## amorphous SiO2 with 4.1×10¹⁴ OH/cm², reaction [C11H19O2]* + Mo(CO)6 → [C11H19O2]Mo(CO)5* + CO at a full inhibitor layer of 2,2,6,6-tetramethyl-3,5-heptanedione (enol) (bound by Hthd + OH* → C11H19O2* + H2O; 1.4 per nm²), 1.45 nm² supercell, gas pressure 10 Pa
transition-state theory on ωB97M-V//r²SCAN+rVV10 results
remark: not checked against measurements; an unconfirmed saddle; one patch of a glass that a learned potential made; the reference layer relaxed to a lower form; the slab has a lower form; with estimated vibrations
log10 of the surface reaction rate constant relative to the adsorbed state, k in s⁻¹, T = 250 °C: -7.4

## amorphous Al2O3 with 7.2×10¹⁴ OH/cm², reaction WF6 → WF5* + F* at a full inhibitor layer of acetic acid (bound by AcOH + OH* → C2H3O2* + H2O; 5.4 per nm²), 1.11 nm² supercell, gas pressure 10 Pa
transition-state theory on ωB97M-V//r²SCAN+rVV10 results
remark: not checked against measurements; from a constrained structure, not a true saddle; one patch of a glass that a learned potential made; the reference layer relaxed to a lower form; the slab has a lower form; with estimated vibrations
log10 of the surface reaction rate constant relative to the adsorbed state, k in s⁻¹, T = 400 °C: -2.0

## amorphous Si3N4 film surface with NH2 and NH site densities of 4.3 and 4.3 nm⁻², respectively, reaction [C5H7O2]* + RuCpEt(CO)2 → [C5H7O2]Ru(C5H5)Et(CO)* + CO (RuCpEt(CO)2 = dicarbonyl(cyclopentadienyl)(ethyl)ruthenium) at a full inhibitor layer of acetylacetone (enol) (bound by Hacac + NH2* → C5H7O2* + NH3; 3.4 per nm²), less one molecule per cell,, 1.16 nm² supercell, gas pressure 10 Pa
transition-state theory on ωB97M-V//r²SCAN+rVV10 results
remark: not checked against measurements; an unconfirmed saddle; its edge-sharing tetrahedra may be unusually reactive; one patch of a glass that a learned potential made; the slab has a lower form; with estimated vibrations
log10 of the surface reaction rate constant relative to the adsorbed state, k in s⁻¹, T = 250 °C: -10.6

## amorphous HfO2 with 6.7×10¹⁴ OH/cm², reaction [C6H5S]* + HfCp(NMe2)3 → NMe2* + [C6H5S]Hf(C5H5)(NMe2)2 (HfCp(NMe2)3 = (cyclopentadienyl)tris(dimethylamido)hafnium) at a full inhibitor layer of benzenethiol (bound by PhSH + OH* → C6H5S* + H2O; 4.2 per nm²), less one molecule per cell,, 1.19 nm² supercell, gas pressure 10 Pa
transition-state theory on rev-vdW-DF2//r²SCAN+rVV10 results
remark: not checked against measurements; from a constrained structure, not a true saddle; one patch of a glass that a learned potential made; with estimated vibrations
log10 of the surface reaction rate constant relative to the adsorbed state, k in s⁻¹, T = 250 °C: -8.0